DFT results

compound  symmetry  case  functional  remark  result
Mn10PbSi  C2/m  -  r2SCAN  -  density 7.033 g/cm³; mean distance to the nearest neighbour 2.700 Å; lattice constant a 8.039 Å; lattice constant b 8.038 Å; lattice constant c 6.072 Å; β of the conventional cell 109.2 °
half-Heusler ZrRuTe  -  -  HSE06  without LO-TO splitting  highest zone-center phonon 219 cm⁻¹
Y6Mg2AlIn3  I4mm  -  r2SCAN  -  volume 26.2 Å³ per atom
Sn3SiGe4  Cm  -  vdW-DF3-opt2  -  density of states within about 0.2 eV of the Fermi level 0.103 states/eV per atom
Na3InP2  Ibam  -  r2SCAN+D4+SOC  -  hole mass (harmonic mean over directions) 0.442 m_e
Sr2CaGeO  P4/mmm  -  SG4  doubtful: the cell and its end members may not have kept one structure  energy of mixing from Ca3GeO and Sr3GeO in the Pm-3m structure 18.90 meV/atom
Ga6AlAsSb6  Imm2  ε_[100] = +0.5%, uniaxial  PBEsol  -  calculated band gap 0.19 eV
Sc2PdAu  P4/mmm  -  r2SCAN  -  resistivity from phonons at 300 K (in the basal plane) 23.86 μΩ cm; resistivity from phonons at 300 K (along c) 23.19 μΩ cm; electron-phonon coupling constant λ 0.636; electrons' mean free path at 300 K 3.834 nm